With r2SCAN ΔSCF on r2SCAN+rVV10 geometries, we obtain for a Cl atom (in C2H6ClO3Si; bonded to Si) of the adsorbed product of the step O-SiMe2Cl* + O3 → O-SiMeCl(OOOMe)* (earlier: SiMe2Cl2 binds at O-H and loses Cl as HCl) on SiO2(101) (α-cristobalite, single SiOH: 4.9 nm⁻²) (coverage 0.61 per nm²) (remark: not checked against measurements; the product may have lower forms) a core-level Cl 2p3/2 binding-energy shift (relative to Cl bonded to Si in gaseous SiMe2Cl2) of -0.24 eV, an initial-state part of the Cl 2p3/2 shift (relative to Cl bonded to Si in gaseous SiMe2Cl2) of 0.40 eV and a final-state (screening) part of the Cl 2p3/2 shift (relative to Cl bonded to Si in gaseous SiMe2Cl2) of -0.64 eV.